Simulation summary

Q: What does r2SCAN+rVV10 give for N_Se + N_Se (top–bottom nearest neighbors) in MoSe2 (2H, free-standing monolayer) (remark: not checked against measurements)?
A: The defect formation energy in the neutral charge state, with chemical potentials set by N2 gas and solid Se is 2.71 eV.

Task: estimate the r2SCAN+rVV10 result for substitutional tantalum on the tungsten sublattice of an unsupported 2H-WS2 monolayer at 4% tensile biaxial strain (remark: not checked against measurements).
Answer: charge-neutral formation energy with respect to bcc tantalum and bcc tungsten -1.24 eV

Q: What does r2SCAN+rVV10 give for substitutional tungsten on the molybdenum sublattice of an unsupported 2H-MoS2 monolayer at 2% tensile biaxial strain (remark: a lower bound, as the guest's own compounds aren't counted; not checked against measurements)?
A: The formation energy of the neutral defect, Mo-rich, relative to body-centred cubic W is 0.21 eV and the formation energy of the neutral defect, S-rich, relative to body-centred cubic W is -2.53 eV.

Q: What does hybrid DFT (HSE06) give for Sb_Se defect in a free-standing 1T-ZrSe2 monolayer (remark: not checked against measurements)?
A: The E_form of the neutral defect relative to elemental solid Sb and solid Se is 2.96 eV.

Task: estimate the rev-vdW-DF2 result for In on S's site in free-standing monolayer 1T-HfS2 (remark: depends on the cell's size; a lower bound, as the guest's own compounds aren't counted; not checked against measurements).
Answer: neutral defect formation energy under Hf-rich conditions, with μ_In referenced to solid In 1.13 eV and neutral defect formation energy under S-rich conditions, with μ_In referenced to solid In 3.49 eV

Task: estimate the r2SCAN+rVV10 result for a vacancy of Pt beside an adatom of H in free-standing monolayer 1T-PtSe2 (remark: depends on the cell's size; the same atoms are lower as another defect; not checked against measurements).
Answer: formation energy when neutral (from H2 gas and fcc Pt) 3.23 eV